Calculated properties

compound	space group	theory	remark	formation energy [eV/atom]	experimental value
WMoS2Se2	P3m1	PBEsol	doubtful: it includes the strain energy of another functional's geometry	-0.86	-
RuCoNi	I4mm	PBE	-	0.14	-
NiAgAl2	R3m, no. 160	LDA	doubtful: it includes the strain energy of another functional's geometry	-0.06	-
Hg6Se3TeS2	P2, no. 3	PBE	doubtful: it includes the strain energy of another functional's geometry	-0.09	-
Co4NiGe	P-6m2	LDA	doubtful: it includes the strain energy of another functional's geometry	-0.01	-
BaAl2SnO6	Imm2, no. 44	SevenNet-0 (machine-learned potential)	-	-2.40	-
BaSrZrSnO6	P42/mmc, no. 131	PBE	doubtful: it includes the strain energy of another functional's geometry	-2.77	-
Fe2VAs3	Pm, no. 6	PBE	-	-0.28	-
cubic antiperovskite Sr3SnO	-	PBEsol	-	-1.57	-
rutile WO2	P42/mnm, no. 136	PBEsol	-	-2.02	WO2 (P21/c): formation enthalpy = -589.5 kJ/mol (298.15 K)
AlB7P8	Imm2, no. 44	PBE+D3(BJ)	-	0.18	-
TaNbC2	P-6m2	PET-OMAD-S (machine-learned potential)	-	-0.44	-